DFT results

Within r2SCAN, TiSrN$_2$ (P4/nmm, tetragonal) is found to have a 3d-projected electron count per Ti site in the occupied bands of 2.3, a titanium 3d band centre (filled states only, valence band top at zero) of -2.60 eV, a 2p-projected electron count per N site in the occupied bands of 4.4 and a nitrogen 2p band centre (filled states only, valence band top at zero) of -2.05 eV.
Within r2SCAN+rVV10, InBi$_2$K$_3$S$_6$ (C2/m, monoclinic) is found to have a 3p-projected electron count per K site in the occupied bands of 6.0, a potassium 3p band centre (filled states only, valence band top at zero) of -13.17 eV, a 6s-projected electron count per Bi site in the occupied bands of 2.0, a bismuth 6s band centre (filled states only, valence band top at zero) of -9.44 eV, a 6p-projected electron count per Bi site in the occupied bands of 2.1 and a 5s-projected electron count per In site in the occupied bands of 0.9.
Within r2SCAN, RhRu$_3$La$_2$Ge$_4$ (P$\bar{4}$m2, tetragonal) is found to have a 4d-projected electron count per Rh site in the occupied bands of 8.3, a rhodium 4d band centre (filled states only, Fermi level at zero) of -2.93 eV, a 4s-projected electron count per Ge site in the occupied bands of 1.3, a germanium 4s band centre (filled states only, Fermi level at zero) of -9.24 eV, a 4p-projected electron count per Ge site in the occupied bands of 2.7 and a germanium 4p band centre (filled states only, Fermi level at zero) of -3.42 eV.
Within r2SCAN, Ba2AgZn4In3 (P-4m2) is found to have a 5p-projected electron count per Ba site in the occupied bands of 6.0, a barium 5p band centre (filled states only, Fermi level at zero) of -13.67 eV, a 4d-projected electron count per Ag site in the occupied bands of 9.9, a silver 4d band centre (filled states only, Fermi level at zero) of -4.91 eV, a 3d-projected electron count per Zn site in the occupied bands of 10 and a zinc 3d band centre (filled states only, Fermi level at zero) of -7.36 eV.
PdBaAs$_2$ (Cmcm, orthorhombic) was studied in r2SCAN, where its 4p-projected electron count per As site in the occupied bands equals 3.9 and its arsenic 4p band centre (filled states only, Fermi level at zero) equals -2.99 eV.
SnMn$_4$Te$_8$ (R$\bar{3}$m, rhombohedral) was studied in r2SCAN+rVV10, where its 3d-projected electron count per Mn site in the occupied bands equals 5.5, its manganese 3d band centre (filled states only, Fermi level at zero) equals -3.49 eV, its 5s-projected electron count per Sn site in the occupied bands equals 1.7, its tin 5s band centre (filled states only, Fermi level at zero) equals -6.52 eV, its 5p-projected electron count per Sn site in the occupied bands equals 2.0 and its 5s-projected electron count per Te site in the occupied bands equals 1.9.
Within r2SCAN+U, YbFe4Cm3O12 (Pm) is found to have an occupation number n_6d per Cm atom of 1.2, an occupied Cm 6d band center relative to the VBM of -3.30 eV, an occupation number n_5f per Cm atom of 7.1, an occupied Cm 5f band center relative to the VBM of -0.82 eV, a 2p-projected electron count per O site in the occupied bands of 5.0 and an oxygen 2p band centre (filled states only, valence band top at zero) of -2.70 eV.
In3AsTeSe2 (Cm) was studied in r2SCAN+rVV10, where its 5s-projected electron count per In site in the occupied bands equals 1.1, its indium 5s band centre (filled states only, valence band top at zero) equals -6.04 eV, its 5p-projected electron count per In site in the occupied bands equals 1.6, its 4s-projected electron count per As site in the occupied bands equals 1.5, its arsenic 4s band centre (filled states only, valence band top at zero) equals -10.69 eV and its 4p-projected electron count per As site in the occupied bands equals 3.8.
Within r2SCAN, Mg2Ru12P7 (P-6) is found to have a 4d-projected electron count per Ru site in the occupied bands of 7.3, a ruthenium 4d band centre (filled states only, Fermi level at zero) of -2.90 eV, a 3p-projected electron count per P site in the occupied bands of 3.4 and a phosphorus 3p band centre (filled states only, Fermi level at zero) of -5.56 eV.
Ga$_2$In$_4$La$_3$ (C2/m, monoclinic) was studied in r2SCAN, where its 5d-projected electron count per La site in the occupied bands equals 2.0, its lanthanum 5d band centre (filled states only, Fermi level at zero) equals -1.65 eV, its 4f-projected electron count per La site in the occupied bands equals 0.1, its lanthanum 4f band centre (filled states only, Fermi level at zero) equals -1.26 eV, its 5s-projected electron count per In site in the occupied bands equals 1.0 and its indium 5s band centre (filled states only, Fermi level at zero) equals -5.94 eV.
Within r2SCAN, Al$_3$RhNi$_2$Hf$_3$ (P$\bar{6}$2m, hexagonal) is found to have a 5d-projected electron count per Hf site in the occupied bands of 3.0, a hafnium 5d band centre (filled states only, Fermi level at zero) of -2.47 eV, a 3d-projected electron count per Ni site in the occupied bands of 8.8, a nickel 3d band centre (filled states only, Fermi level at zero) of -2.41 eV, a 4d-projected electron count per Rh site in the occupied bands of 8.5 and a rhodium 4d band centre (filled states only, Fermi level at zero) of -3.19 eV.
Within r2SCAN, AuRbO (I4/mmm, tetragonal) is found to have a 4p-projected electron count per Rb site in the occupied bands of 6.0, a rubidium 4p band centre (filled states only, valence band top at zero) of -10.67 eV, a 5d-projected electron count per Au site in the occupied bands of 9.4, a gold 5d band centre (filled states only, valence band top at zero) of -3.08 eV, a 2p-projected electron count per O site in the occupied bands of 5.1 and an oxygen 2p band centre (filled states only, valence band top at zero) of -3.05 eV.
Ga$_3$FeZr$_3$Ge$_2$ (P$\bar{6}$2m, hexagonal) was studied in r2SCAN, where its 4d-projected electron count per Zr site in the occupied bands equals 3.2, its zirconium 4d band centre (filled states only, Fermi level at zero) equals -2.68 eV, its 3d-projected electron count per Fe site in the occupied bands equals 6.9, its iron 3d band centre (filled states only, Fermi level at zero) equals -2.09 eV, its 4s-projected electron count per Ga site in the occupied bands equals 1.0 and its gallium 4s band centre (filled states only, Fermi level at zero) equals -7.58 eV.
ordered GaAs$_{0.25}$P$_{0.75}$ (P$\bar{4}$3m, cubic) was studied in r2SCAN, where its 4s-projected electron count per Ga site in the occupied bands equals 1.0, its gallium 4s band centre (filled states only, valence band top at zero) equals -7.16 eV, its 4p-projected electron count per Ga site in the occupied bands equals 1.9, its 4s-projected electron count per As site in the occupied bands equals 1.4, its arsenic 4s band centre (filled states only, valence band top at zero) equals -10.90 eV and its 4p-projected electron count per As site in the occupied bands equals 3.7.
Within r2SCAN, AuIr$_3$La$_2$Ge$_4$ (P$\bar{4}$m2, tetragonal) is found to have a 5d-projected electron count per La site in the occupied bands of 2.2, a lanthanum 5d band centre (filled states only, Fermi level at zero) of -2.78 eV, a 4f-projected electron count per La site in the occupied bands of 0.2, a lanthanum 4f band centre (filled states only, Fermi level at zero) of -1.97 eV, a 5d-projected electron count per Ir site in the occupied bands of 8.1 and an iridium 5d band centre (filled states only, Fermi level at zero) of -2.77 eV.
Within r2SCAN, Al$_2$InPd$_3$Y$_3$ (Amm2, orthorhombic) is found to have a 5p-projected electron count per In site in the occupied bands of 2.3, an indium 5p band centre (filled states only, Fermi level at zero) of -2.47 eV, a 3p-projected electron count per Al site in the occupied bands of 2.3 and an aluminum 3p band centre (filled states only, Fermi level at zero) of -2.53 eV.
Within r2SCAN, Ga$_4$Mg$_2$La (Immm, orthorhombic) is found to have a 4p-projected electron count per Ga site in the occupied bands of 2.6 and a gallium 4p band centre (filled states only, Fermi level at zero) of -2.43 eV.
PrLi$_3$As$_2$ (P$\bar{3}$m1, trigonal) was studied in r2SCAN, where its 5d-projected electron count per Pr site in the occupied bands equals 2.0, its 4s-projected electron count per As site in the occupied bands equals 1.6, its arsenic 4s band centre (filled states only, valence band top at zero) equals -10.24 eV, its 4p-projected electron count per As site in the occupied bands equals 4.4 and its arsenic 4p band centre (filled states only, valence band top at zero) equals -2.18 eV.
Zr$_3$Ni$_2$B$_2$N$_3$ (I4/mmm, tetragonal) was studied in r2SCAN, where its 3d-projected electron count per Ni site in the occupied bands equals 8.7, its nickel 3d band centre (filled states only, Fermi level at zero) equals -2.84 eV, its 4d-projected electron count per Zr site in the occupied bands equals 2.5, its zirconium 4d band centre (filled states only, Fermi level at zero) equals -4.08 eV, its 2p-projected electron count per B site in the occupied bands equals 2.4 and its boron 2p band centre (filled states only, Fermi level at zero) equals -5.06 eV.
C$_6$H$_8$Li$_2$O$_4$ (P$\bar{1}$, triclinic) was studied in r2SCAN+rVV10, where its 1s-projected electron count per H site in the occupied bands equals 0.7, its hydrogen 1s band centre (filled states only, valence band top at zero) equals -4.53 eV, its 2p-projected electron count per C site in the occupied bands equals 2.6, its carbon 2p band centre (filled states only, valence band top at zero) equals -4.20 eV, its 2p-projected electron count per O site in the occupied bands equals 4.8 and its oxygen 2p band centre (filled states only, valence band top at zero) equals -2.60 eV.
Zr3TiBi4 (Pmmn) was studied in r2SCAN+rVV10, where its 6p-projected electron count per Bi site in the occupied bands equals 3.5 and its bismuth 6p band centre (filled states only, Fermi level at zero) equals -2.92 eV.
Sc3Ir2In3 (P-62m) was studied in r2SCAN, where its 3d-projected electron count per Sc site in the occupied bands equals 1.8, its scandium 3d band centre (filled states only, Fermi level at zero) equals -2.16 eV, its 5d-projected electron count per Ir site in the occupied bands equals 8.1, its iridium 5d band centre (filled states only, Fermi level at zero) equals -2.51 eV, its 5s-projected electron count per In site in the occupied bands equals 1.2 and its indium 5s band centre (filled states only, Fermi level at zero) equals -5.84 eV.
Within r2SCAN, Pd$_{12}$Ca$_2$Si$_7$ (P$\bar{3}$, trigonal) is found to have a 4d-projected electron count per Pd site in the occupied bands of 9.3, a palladium 4d band centre (filled states only, Fermi level at zero) of -3.85 eV, a 3p-projected electron count per Si site in the occupied bands of 2.9 and a silicon 3p band centre (filled states only, Fermi level at zero) of -3.94 eV.
GaRhNiNb (I$\bar{4}$m2, tetragonal) was studied in r2SCAN, where its 4d-projected electron count per Nb site in the occupied bands equals 4.2, its niobium 4d band centre (filled states only, Fermi level at zero) equals -3.13 eV, its 3d-projected electron count per Ni site in the occupied bands equals 8.8, its nickel 3d band centre (filled states only, Fermi level at zero) equals -2.41 eV, its 4d-projected electron count per Rh site in the occupied bands equals 8.2 and its rhodium 4d band centre (filled states only, Fermi level at zero) equals -3.36 eV.
Within r2SCAN+U, potassium hexafluoronickelate(III) (K$_3$NiF$_6$) (I4/m, tetragonal) is found to have a 3p-projected electron count per K site in the occupied bands of 6.0, a potassium 3p band centre (filled states only, valence band top at zero) of -10.83 eV, a 3d-projected electron count per Ni site in the occupied bands of 7.9, a nickel 3d band centre (filled states only, valence band top at zero) of -3.16 eV, a 2p-projected electron count per F site in the occupied bands of 5.7 and a fluorine 2p band centre (filled states only, valence band top at zero) of -2.41 eV.
Within r2SCAN+rVV10, BaSrPdSi (R3m) is found to have a 5p-projected electron count per Ba site in the occupied bands of 6.0, a barium 5p band centre (filled states only, Fermi level at zero) of -14.05 eV, a 4d-projected electron count per Pd site in the occupied bands of 9.4, a palladium 4d band centre (filled states only, Fermi level at zero) of -3.32 eV, a 3p-projected electron count per Si site in the occupied bands of 3.6 and a silicon 3p band centre (filled states only, Fermi level at zero) of -2.05 eV.
Ba6SbAs2I3 (C2/m) was studied in r2SCAN+rVV10, where its 5p-projected electron count per Ba site in the occupied bands equals 6.0, its barium 5p band centre (filled states only, valence band top at zero) equals -13.03 eV, its 5s-projected electron count per Sb site in the occupied bands equals 1.8, its antimony 5s band centre (filled states only, valence band top at zero) equals -7.14 eV, its 5p-projected electron count per Sb site in the occupied bands equals 5.0 and its antimony 5p band centre (filled states only, valence band top at zero) equals -0.27 eV.
Li3YAc2Se6 (C2/m) was studied in r2SCAN+rVV10, where its 4d-projected electron count per Y site in the occupied bands equals 1.8, its 6d-projected electron count per Ac site in the occupied bands equals 1.9, its 5f-projected electron count per Ac site in the occupied bands equals 0.5, its actinium 5f band centre (filled states only, valence band top at zero) equals -2.51 eV, its 4p-projected electron count per Se site in the occupied bands equals 4.8 and its selenium 4p band centre (filled states only, valence band top at zero) equals -1.80 eV.
Within r2SCAN+U, trigonal K₃ZnNi₂F₉ (P3̄m1) is found to have a 2p-projected electron count per F site in the occupied bands of 5.8 and a fluorine 2p band centre (filled states only, valence band top at zero) of -2.51 eV.
TaSrNaS$_4$ (P2$_1$/m, monoclinic) was studied in r2SCAN+rVV10, where its 5d-projected electron count per Ta site in the occupied bands equals 3.7, its 3p-projected electron count per S site in the occupied bands equals 4.8 and its sulfur 3p band centre (filled states only, valence band top at zero) equals -1.84 eV.
Nb$_3$Li$_2$Cl$_9$ (C2/m, monoclinic) was studied in r2SCAN, where its 4d-projected electron count per Nb site in the occupied bands equals 3.8, its niobium 4d band centre (filled states only, valence band top at zero) equals -3.11 eV, its 3p-projected electron count per Cl site in the occupied bands equals 5.4 and its chlorine 3p band centre (filled states only, valence band top at zero) equals -4.29 eV.
LaNiAgSi2 (P4/nmm) was studied in r2SCAN, where its 5d-projected electron count per La site in the occupied bands equals 2.4, its lanthanum 5d band centre (filled states only, Fermi level at zero) equals -2.77 eV, its 4f-projected electron count per La site in the occupied bands equals 0.2, its lanthanum 4f band centre (filled states only, Fermi level at zero) equals -1.97 eV, its 3d-projected electron count per Ni site in the occupied bands equals 8.8 and its nickel 3d band centre (filled states only, Fermi level at zero) equals -2.40 eV.